DFT results

the reaction Ni(EtCp)2* → Ni(cyclo[C(CHCH3)CHCHCHCH])(EtCp)* + H* on Ni/Si-terminated NiSi(111) precovered with 2.6 N(CH3)2 per nm², 1.54 nm² cell by harmonic transition-state theory on rev-vdW-DF2 (remark: this method missed its lab check on clean surfaces' barriers; any barrier to entering the layer is left out; may be too fast, as any rise to the separated fragments isn't counted) → decadic logarithm of the reactive sticking coefficient at 300 °C in the absence of blocking by the layer -2.1
a-In–Ga–Zn–O with cation ratio In:Ga:Zn = 10:1:1, In atom (bonded to 4 O; 3.36 Å from the defect) at interstitial H (charge +1; as a hydroxyl; nearest metals In at 2.5 Å, In at 2.6 Å, In at 2.6 Å, In at 2.8 Å and In at 3.1 Å) by r2SCAN (remark: such values missed their lab check, which had only other elements; a learned potential made the glass; includes a lasting rearrangement of the glass) → C_Q(¹¹⁵In) 310 MHz, electric field gradient asymmetry parameter 0.18
Si(100)-(2×1), with one Cl on each dimer atom, one impact of a neutral 75 eV Ar atom, incident along the normal, aimed at a point 0.1 Å from the middle of the widest gap between the top atoms, on a line that passes 1.90 Å from Si 1.2 Å below the top and 0.15 Å from Si 2.5 Å below the top, slab at 0 K, depths below the host's highest atom, negative above it by r2SCAN molecular dynamics (remark: the slab is thin for this impact; one trajectory, not a mean) → depth of the projectile at t = 21.3 fs -0.71 Å, depth of the projectile at t = 24.7 fs -0.06 Å, depth of the projectile at t = 33.9 fs 1.44 Å, depth of the projectile at t = 44.3 fs 1.88 Å, depth of the projectile at t = 187.4 fs 3.92 Å, depth of the projectile at t = 355.4 fs 3.60 Å
one adsorbed Pd atom on the bare (110) surface of RuAl, adsorption only, no surface reaction by RPBE (remark: the same calculation in r2SCAN+rVV10 missed its lab check) → −E_ads, relative to the free atom (positive for stable adsorption) 3.26 eV
adsorbate-free hexagonal La₂O₃(0001), O atom (bonded to Ru, and to La of the surface; one of 3 alike) of intact adsorbed RuO4, adsorption density 0.83 nm⁻² by r2SCAN on r2SCAN+rVV10 geometries (remark: a little less sure, as it converged slowly) → Bader charge of O with the core hole (hole charge included) -0.53 e, Bader electron gain ΔN of the adsorbate in response to core ionization (overestimates the transferred charge) 0.59
Al(111) with no preadsorbed species, band of the scissor of CH2 bonded to C and Ru (mixed with the C-C stretch of CH2 bonded to C and Ru; 2 modes per cell) at the reacting site after the step Ru(dmbd)(CO)3 → Ru(dmbd)(CO)2* + CO* (dmbd = 2,3-dimethylbutadiene), slab model with a cell area of 1.1 nm² by rev-vdW-DF2 (remark: such values missed their lab check in r2SCAN+rVV10; the product may have lower forms) → harmonic vibrational frequency (intensity-weighted average) 1462 cm^-1
HfO₂/SiO₂/strained-Si₀.₇₅Ge₀.₂₅(001) stack (Si in-plane lattice parameter), added F atom (bonded to 1 Si at 1.68 Å; 1.1 Å into the amorphous SiO2 from the Si0.75Ge0.25/SiO2 interface at the channel's upper face) at an O vacancy with added F (charge -1; 0.6 Å into the amorphous SiO2 from the Si0.75Ge0.25/SiO2 interface at the channel's upper face) in a stack by PBEsol ΔSCF on HSE06 geometries (remark: atoms' shifts narrowly missed their lab check; one small model of the interface; the alloy is an ordered stand-in) → F 1s line position on the binding-energy scale (Si₀.₇₅Ge₀.₂₅ VBM at zero, calibrated to one measured line) 684.26 eV
monoclinic zirconium oxide, Ge-Ge pair (Ge_Zr–Ge_Zr), charge-state-specific ground-state geometry by HSE06 (remark: not checked against measurements) → relaxation volume of the defect with charge -2, electron chemical potential at the VBM 3.5 Å³, charge-state -2 relaxation volume, Fermi level pinned to the conduction band edge 4.6 Å³, slope of defect formation energy vs. (001) biaxial tensile strain, charge state -2, Fermi level at VBM 7 meV/%, first derivative of the defect formation energy with respect to tensile strain, [100] uniaxial stress, q = -2, Fermi level pinned at the top of the valence band -59 meV/%
regular network Al-O bond near the interface of a-Si₃N₄ with an a-Al₂O₃ overlayer, 1.1 Å into the amorphous Al2O3 from interface 1, total charge 0, reaction: Al-O + H2 → Al-H + H-O by HSE06 (remark: one path at one site in one model; not checked against measurements) → activation barrier in the forward direction 1.46 eV, reverse energy barrier 0.50 eV, reaction energy 0.96 eV
indium zinc oxide (amorphous, 1 In per 1 Zn), O atom (neighbours Zn at 1.93 Å (which has 4 O), Zn at 1.97 Å (3 O), In at 2.21 Å (5 O), In at 2.49 Å (5 O); 2.77 Å from the defect) at an O vacancy with one H 2.2 Å away (charge -1; as H on metal; the missing O was bonded to 2 In and 1 Zn; the metals nearest to the vacant site are In at 1.6 Å, In at 1.8 Å, Zn at 2.3 Å, In at 3.2 Å and In at 3.3 Å) by HSE06 ΔSCF on r2SCAN geometries (remark: not checked against measurements; a learned potential made the glass; the structure isn't a minimum in HSE06; it may ionize in a larger cell; metals trap two of the electrons, and in HSE06 such forms are almost never as stable as charge +1; without the cell's charged background, about 0.2 eV higher per unit of positive charge) → O 1s core-level shift (CLS) from the mean O binding energy in the pristine film 0.05 eV
Mo at the symmetric Σ9 (114)[11̄0] tilt GB in W (bcc), substitutional (W replaced), solute loading 2.35 atoms per nm² by PBEsol + spin-orbit coupling + Landauer transport (remark: the same calculation in r2SCAN missed its lab check on pure metals' clean boundaries; may not be converged) → increase in resistance-area product over the clean boundary -0.030 fΩ m², specific resistance 1.57 fΩ m², mean electron reflection probability 55.9 %, Landauer–Büttiker conductance per unit area 0.3565 ×10¹⁵ S/m²
bare Ti(0001), ordered monolayer of the phosphonic acid C10H6F17O3P (R-PO(OH)2 → RPO3H* + ½ H2, R = 1H,1H,2H,2H-perfluorodecyl), 2.69 molecules per nm², 1 per cell by r2SCAN+rVV10 on rev-vdW-DF2 geometries (remark: this kind of calculation missed its lab check; r2SCAN+rVV10's magnetism here may be an artefact; such changes were mostly too negative; a packing that reacted further is lower, so the layer may not last; without spin, though the layer may be magnetic) → ΔΦ -1.11 eV